DFT results

Q: What does PBEsol ΔSCF on HSE06 geometries give for an N atom (bonded to 2 Si at 1.69 to 1.72 Å and 1 Ga at 1.91 Å; 0.9 Å into the amorphous Si3N4 from the interface) in a stack of Si3N4 on GaN(1-100) (remark: atoms' shifts narrowly missed their lab check; one small model of the interface; includes this model's interface dipole)?
A: The N 1s chemical shift from the average binding energy in the bulk-like region of the GaN is -0.79 eV, the initial-state contribution to the N 1s core-level shift relative to the mean line inside the GaN is -1.41 eV and the final-state (relaxation) component of the N 1s chemical shift referenced to the mean peak position inside the GaN is 0.62 eV.

Q: What does transition-state theory on r²SCAN+rVV10 give for RuO4 adsorbed on a full inhibitor layer of methanesulfonic acid (bound by MeSO3H + OH* → CH3SO3* + H2O; 3.4 per nm²), less one molecule per cell, on a-SiO2 with an OH site density of 4.1 sites/nm² (1.45 nm² of surface per supercell) (remark: not checked against measurements; one patch of a glass that a learned potential made; the slab has a lower form; with estimated vibrations)?
A: The kB T² d ln k_des/dT for molecular desorption at 250 °C is 0.50 eV, the log10 of the desorption prefactor of the molecularly adsorbed species in s⁻¹ at 250 °C is 15.4, the decadic logarithm of the molecular desorption rate constant in s⁻¹ at 150 °C is 9.4, the decadic logarithm of the molecular desorption rate constant in s⁻¹ at 250 °C is 10.6 and the decadic logarithm of the molecular desorption rate constant in s⁻¹ at 350 °C is 11.3.

Task: estimate the harmonic transition-state theory on optB88-vdW//rev-vdW-DF2 result for the reaction SiH3SiH2SiH2* → SiH2SiH2* + SiH3* on Si-terminated Mo5Si3(110) (remark: the same calculation in rev-vdW-DF2 missed its lab check on barriers; a bond is so stretched that an adsorbate may be little more than its pieces).
Answer: log10 of the forward rate constant in s⁻¹ at 200 °C 10.7, log10 of the forward rate constant in s⁻¹ at 300 °C 11.0 and log10 of the forward rate constant in s⁻¹ at 400 °C 11.2

Q: What does harmonic transition-state theory on optB88-vdW//rev-vdW-DF2 give for *MoO2Br2 → *MoOBr2 + *O on NH*-precovered Mo(110), 7.1 NH* nm⁻² (slab area 1.12 × 10⁻¹⁴ cm² per cell) (remark: the same calculation in rev-vdW-DF2 missed its lab check on clean surfaces' barriers; the layer has a lower arrangement that the search missed; the layer rearranges into a higher form than its reference, and a lower one may exist; the search may have missed a lower arrangement of the layer; may be too fast, as any rise to the separated fragments isn't counted)?
A: The log10 of the probability of reaction per impinging gas molecule at 300 °C, provided the layer does not block it is 0.0.